Simulation summary

Ge-substituted TaSi2(10-12) (Si-terminated, one Si → Ge, site depth 4.2 Å) was studied in rev-vdW-DF2, where its height of Ge relative to the top atomic plane of the clean surface equals -4.14 Å, its displacement Δr of Ge from its nominal lattice site equals 0.03 Å, its minimum Ge–Si interatomic distance equals 2.60 Å, its minimum Ge–Ta interatomic distance equals 2.61 Å, its Bader charge on Ge equals -0.47 e and its maximal displacement magnitude among host atoms equals 0.04 Å.